{"compound": "Zr4Fe2Pt2Bi3Sb", "space_group": "#5", "method": "HSE06", "average of the 8 shortest interatomic distances from the Pt site [Å]": 2.775}